crystal & case & theory & remark & F 1s CLS relative to gas-phase SF₄ (F bonded to S, averaged over 4 atoms) [eV] \\
\hline
clean monoclinic HfO₂(1̄11) slab & F atom (in F3S; bonded to S, and to Hf of the surface; F-S 1.86 Å, F-surface Hf 2.26 Å) of reacted SF4 (split into F3S (on Hf and O) and F (on Hf)), areal coverage of 0.76 per square nanometer & HSE06 ΔSCF on r2SCAN+rVV10 geometries & not checked against measurements; other products may be lower & -3.32 \\